First-principles data

We ran MS2 on H8N2ClF in F-43m and found that its calculated bandgap is 5.8 eV.

When AgInSe2 (silver indium selenide) in R3m is calculated with OFR2, the calculated bandgap is 0.0 eV. Experimentally, AgInSe2 (chalcopyrite, I-42d) has a band gap of 1.24 eV (300 K).

When SiO2 (silica) in I4_1/amd is calculated with r²SCAN, the calculated bandgap is 7.2 eV. In experiments on SiO2 (phase not stated), the band gap is 8.8 eV (approximate value).

When cubic perovskite TlNiF3 (biaxially strained by -1% in the (110) plane) is calculated with HSE, the calculated bandgap is 4.4 eV.

We ran HSE12s on MgHfPtZn in P4/nmm and found that its calculated bandgap is 0.0 eV.

We ran DD-r²SCANH on Ca2MnO3 in Immm (+3.6% uniaxial strain along [010]) and found that its calculated bandgap is 4.8 eV.

When NiCo5Ge3 in P63/mcm (at 4 GPa) is calculated with LDA, the calculated bandgap is 0.0 eV.

When Hf4ZrN4 in I4/m (-1.5% equibiaxial strain in (001), other strain components zero) is calculated with HSE, the calculated bandgap is 0.0 eV.

We ran LDA on AlAg3 in Pm-3m and found that its calculated bandgap is 0.0 eV.

We ran r²SCAN on V2AgO6 in P-1 (under 2 GPa) and found that its calculated bandgap is 0.0 eV.

We ran HSE on Ti6GeSb in Pm-3 and found that its calculated bandgap is 0.0 eV.

When BaMgAg2As2O8 in P-3 is calculated with N12-SX, the calculated bandgap is 3.5 eV.

We ran HSE on LiCu2SbS4 in I-42m and found that its calculated bandgap is 1.3 eV.

We ran HSE on SnGe4S3Te2 in R3m (+0.8% biaxial strain in the (0001) plane) and found that its calculated bandgap is 0.7 eV.

When Sb2Au2Sn in P3m1 is calculated with HSE, the calculated bandgap is 0.0 eV.

When Hf3GeO8 in Cmmm is calculated with HSE, the calculated bandgap is 2.8 eV.

We ran GGA-PBEsol on Lu2ZnGe2 in Immm and found that its calculated bandgap is 0.0 eV.

When Co2NiGa in P4/mmm is calculated with r²SCAN+SOC, the calculated bandgap is 0.0 eV.

When CaSnS2 in Fd-3m is calculated with GGA-PBEsol, the calculated bandgap is 1.6 eV.

When Pd5In in Cmmm ([010]–[100] shear strain: +1.2%) is calculated with optPBE-vdW, the calculated bandgap is 0.0 eV.

We ran LDA on thiourea (CH4N2S) in Pnma (under 4.5 GPa) and found that its calculated bandgap is 2.6 eV.

When Zr4GaB in P4/mcc (lattice fixed to that of Ta4GaB) is calculated with rSCAN, the calculated bandgap is 0.0 eV.

When W2TiSe4Te2 in P3m1 is calculated with HSE, the calculated bandgap is 0.0 eV.

We ran HISS+SOC on Zr3Ti3Sn2Si in P-62m and found that its calculated bandgap is 0.0 eV.

We ran r²SCAN on Y4CoCuS2 in Amm2 (-3% biaxial strain in the (001) plane) and found that its calculated bandgap is 0.0 eV.

We ran PBEsol+U on RbCuF6 in R-3 (on the lattice of CsCuF6) and found that its calculated bandgap is 0.8 eV.

We ran HSE on Ta2Nb2Ru5Co in C2/m and found that its calculated bandgap is 0.0 eV.

We ran HSEsol on Na2HgBr4 in Cmmm and found that its calculated bandgap is 2.9 eV.

When ZnPd3 in P6_3/mmc (lattice fixed to that of MnPd3) is calculated with TASK, the calculated bandgap is 0.0 eV.

When Ta2FeCo2 in Immm (lattice fixed to that of Zr2FeCo2) is calculated with PBEsol+DMFT, the calculated bandgap is 0.0 eV.

When Ga5InP4Sb2 in Pmm2 is calculated with PBE0, the calculated bandgap is 1.6 eV.

We ran HSE on IrO2 (iridium oxide) in P4_2/mnm ([100]–[001] shear strain: +1.12%) and found that its calculated bandgap is 0.0 eV. In the lab, unstrained IrO2 (rutile, P42/mnm) shows a band gap of 0 eV (metallic, no gap).